Calculated properties

The reaction Cl* → Cl(g) (desorption of a radical) at a surface In atom on otherwise clean InSb(110) (a neighbouring Sb bears nothing, 1.80 nm² cell) was studied in HSE06-D3(BJ)//r2SCAN+rVV10 (remark: not checked against measurements; its electronic state is in doubt), where its energy of desorption equals 2.55 eV.
Within r2SCAN+rVV10, wz-AlN:Zn,Zr with 8.33% Zn and 8.33% Zr as percentages of all cation sites ((0001) film, equibiaxial strain -2%, one SQS realization (Al40Zn4Zr4N48), lowest unconstrained path found for polarization switching in 48 f.u.) (remark: not checked against measurements) is found to have an energy barrier to polarisation reversal, ΔEb of 93.1 meV per formula unit.
An O atom (bonded to 4 Zn; 2.44 Å from the defect) at interstitial H (charge +1; as a hydroxyl; nearest metals Zn at 2.4 Å, Zn at 2.4 Å, Zn at 2.5 Å, Zn at 2.6 Å and In at 2.8 Å) in amorphous In-Zn-O with In:Zn = 1:2 was studied in DFT-r2SCAN (remark: such values missed their lab check; a learned potential made the glass), where its oxygen-17 quadrupolar coupling C_Q equals -2.61 MHz and its asymmetry parameter η of the electric field gradient tensor equals 0.34.
Within RPBE//r2SCAN+rVV10, the etch reaction MgO(s) + 2 HCl(g) + en(g) → MgCl2(en)(g) + H2O(g) (en = ethylenediamine) of bulk MgO [Fm-3m] (remark: only r2SCAN+rVV10 has a lab check's verdict) is found to have an overall reaction energy per atom removed of -1.18 eV.
Within PBE0-D3(BJ)//ωB97X-D3(BJ), the gas-phase protolysis ZrCl4 + CH3CH2OH → Zr(CH3CH2O)Cl3 + HCl (remark: the same calculation in ωB97M-V missed its lab check on activation energies; the saddle lies below the separated products) is found to have an activation enthalpy ΔH‡ at 298 K for the singlet pathway from isolated reactants of -6.8 kJ mol⁻¹.
The band of the wag of CH2 bonded to C and Ru (one mode per cell) at the reacting site after the step Pt(MeCp)Me3 → C9H15Pt* + H* (Pt(MeCp)Me3 dissociates at a C-H bond of the ring's methyl) on pristine Ru(0001) (1.0 nm² supercell) was studied in r2SCAN+rVV10 (remark: not checked against measurements; the product may have lower forms), where its out-of-plane IR intensity per cell equals 2.8 km/mol.
As on N's site next to Fe on Ga's site in wurtzite GaN [P63mc] (in its lowest form at each charge) was studied in DFT-HSE06 (remark: not checked against measurements), where its (+1/0) charge transition level above the VBM at -1.5% hydrostatic volume change equals 1.211 eV, its (+1/0) charge transition level above the VBM at +1.5% hydrostatic volume change equals 1.150 eV, its ε(+1/0) − E_VBM at -2% biaxial (001) strain equals 1.005 eV, its ε(+1/0) − E_VBM at +2% biaxial (001) strain equals 1.190 eV, its Fermi level above EV at which the stable charge state changes between +1 and 0, for the lowest-energy defect orientation at -1% strain under uniaxial stress along [100] equals 1.115 eV and its Fermi level above EV at which the stable charge state changes between +1 and 0, for the lowest-energy defect orientation at +1% strain under uniaxial stress along [100] equals 1.170 eV.
Within RPBE, substitutional Ti on W sites at the WSi2(110)/TiN(111) interface (tetragonal WSi2, N-terminated TiN) (interfacial solute density of one atom per 0.71 nm², 4:9 surface cells in coincidence at 0.2°, TiN side strained by 1.2% and 0.4%) (remark: the same calculation in r2SCAN missed its lab check; an idealized interface, with no sites tried inside the TiN; the fracture surfaces are metastable) is found to have a change in ideal work of separation per segregant atom, Rice-Wang thermodynamic model, segregant on the WSi2 fracture surface (negative if embrittling) of 0.84 eV.
The complex formed by N replacing Se and Cl replacing Se in zincblende zinc selenide (charge 0, Cs symmetry, local vibrational mode: the 3rd highest of 4, mainly a stretch of Zn-N) was studied in RPBE at r2SCAN's lattice, where its harmonic mode frequency ω (64-site supercell, Brillouin zone sampled at one point) equals 501 cm^-1.
the aqueous cleavage of the In-O bond of [In(OH)3-OSi(OH)3]⁻ (a cluster model of a silicate of In) by HF (3 further explicit waters, etchant at 1 mol/L, an alternative to the lowest path found, a path on which the metal first binds the new group) was studied in PBE0-D3(BJ)/SMD//B3LYP-D4 (remark: this method missed its lab check; the metal has fewer neighbors than in many solids, so may react far more easily than its film; the metal may hold too few waters; ωB97M-V's barriers on metals are below measured ones; forms with a further bridge, which can be much lower, were left out), where its overall free-energy barrier ΔG‡ (25 °C, largest climb from the reactants or any earlier minimum) equals 31.2 kJ mol⁻¹.
Diffusion of interstitial Rh in tantalum hemicarbide [No. 164] was studied in DFT-r2SCAN, where its Q_Bader(Rh), lowest-energy state equals -1.67 e, its m_Rh, lowest-energy state equals 0 μB, its ΔV_rel (ground state) equals 19.3 Å^3 and its nearest rhodium-tantalum separation in the lowest-energy state equals 2.29 angstrom.
the gas-phase dissociative ionization e⁻ + PtHMe(cod) → PtHMe + cod⁺ + 2 e⁻ (cod: 1,5-cyclooctadiene) was studied in r2SCAN-D4//ωB97X-D3(BJ) (remark: not checked against measurements), where its thermochemical threshold at 0 K equals 10.99 eV.